DFT results

At the r2SCAN+rVV10 level, a-Ta2O5–Al2O3–TiO2 (46.2 mol% Ta2O5, 24.8 mol% Al2O3, 29.1 mol% TiO2) (remark: a learned potential made the glass) shows a Cahill-Pohl minimum thermal conductivity at 300 K of 0.92 W/(m K), a Cahill-Pohl minimum thermal conductivity at high temperature of 1.0 W/(m K), a longitudinal speed of sound of 4.73 km/s and a transverse speed of sound of 2.66 km/s.